According to LDA, tetragonal Mg₂Pb₂SSeTe₂ in P4mm, no. 99 (remark: doubtful: it includes the strain energy of another functional's geometry) has an E_f of -0.64 eV/atom. According to HSE06@PBE, orthorhombic Mg₃CdN₂I₂ in Cmm2, no. 35 (ε_[010] = +0.8%, uniaxial) (remark: doubtful: the step to a band edge, which was taken from another method's bands, may not hold here) has a computed bandgap energy of 1.65 eV. At the LDA level, B2 CaCd in Pm-3m shows a computed bandgap energy of 0.00 eV. According to PBEsol, cubic Na₂InSn in F-43m, no. 216 has an average volume per atom of 25.7 Å3/atom.